Computed values

PBE0-D3(BJ) predicts that the gas-phase reaction Ge(OtBu)2 → Ge(OtBu) + OtBu has a Ge-O distance to the leaving ligand in the reactant of 1.800 Å, a total Wiberg-Mayer bond order to the leaving ligand of 0.88, a relaxed force constant of the bond that breaks of 309 N/m, a Bader charge on the leaving ligand in the reactant of -0.64 e and an electronic dissociation energy to unrelaxed fragments of 386 kJ/mol.
PBE0-D3(BJ) gives the gas-phase reaction Ge(OMe)2 → Ge(OMe) + OMe a Ge-O distance to the leaving ligand in the reactant of 1.793 Å, a total Wiberg-Mayer bond order to the leaving ligand of 0.89, a relaxed force constant of the bond that breaks of 334 N/m, a Bader charge on the leaving ligand in the reactant of -0.65 e and an electronic dissociation energy to unrelaxed fragments of 386 kJ/mol.
PBE0-D3(BJ) gives the gas-phase reaction GeMe3(OSiMe3) → GeMe3 + OSiMe3 a Ge-O distance to the leaving ligand in the reactant of 1.781 Å, a total Wiberg-Mayer bond order to the leaving ligand of 0.75, a relaxed force constant of the bond that breaks of 356 N/m, a Bader charge on the leaving ligand in the reactant of -0.69 e and an electronic dissociation energy to unrelaxed fragments of 464 kJ/mol.
PBE0-D3(BJ) predicts that the gas-phase reaction GeCl(OiPr)3 → GeCl(OiPr)2 + OiPr has a Ge-O distance to the leaving ligand in the reactant of 1.739 Å, a total Wiberg-Mayer bond order to the leaving ligand of 0.81, a relaxed force constant of the bond that breaks of 425 N/m, a Bader charge on the leaving ligand in the reactant of -0.60 e and an electronic dissociation energy to unrelaxed fragments of 386 kJ/mol.
PBE0-D3(BJ) gives the gas-phase reaction GeH3(OEt) → GeH3 + OEt a Ge-O distance to the leaving ligand in the reactant of 1.775 Å, a total Wiberg-Mayer bond order to the leaving ligand of 0.79, a relaxed force constant of the bond that breaks of 383 N/m, a Bader charge on the leaving ligand in the reactant of -0.64 e and an electronic dissociation energy to unrelaxed fragments of 370 kJ/mol.
PBE0-D3(BJ) predicts that the gas-phase reaction GeH3(OSiMe3) → GeH3 + OSiMe3 has a Ge-O distance to the leaving ligand in the reactant of 1.764 Å, a total Wiberg-Mayer bond order to the leaving ligand of 0.79, a relaxed force constant of the bond that breaks of 390 N/m, a Bader charge on the leaving ligand in the reactant of -0.65 e and an electronic dissociation energy to unrelaxed fragments of 429 kJ/mol.
PBE0-D3(BJ) predicts that the gas-phase reaction GeMe2(OMe)2 → GeMe2(OMe) + OMe has a Ge-O distance to the leaving ligand in the reactant of 1.780 Å, a total Wiberg-Mayer bond order to the leaving ligand of 0.76, a relaxed force constant of the bond that breaks of 364 N/m, a Bader charge on the leaving ligand in the reactant of -0.66 e and an electronic dissociation energy to unrelaxed fragments of 398 kJ/mol.
PBE0-D3(BJ) predicts that the gas-phase reaction GeH3(OMe) → GeH3 + OMe has a Ge-O distance to the leaving ligand in the reactant of 1.776 Å, a total Wiberg-Mayer bond order to the leaving ligand of 0.79, a relaxed force constant of the bond that breaks of 381 N/m, a Bader charge on the leaving ligand in the reactant of -0.64 e and an electronic dissociation energy to unrelaxed fragments of 364 kJ/mol.
PBE0-D3(BJ) gives the gas-phase reaction Ge(OEt)4 → Ge(OEt)3 + OEt a Ge-O distance to the leaving ligand in the reactant of 1.752 Å, a total Wiberg-Mayer bond order to the leaving ligand of 0.78, a relaxed force constant of the bond that breaks of 402 N/m, a Bader charge on the leaving ligand in the reactant of -0.62 e and an electronic dissociation energy to unrelaxed fragments of 394 kJ/mol.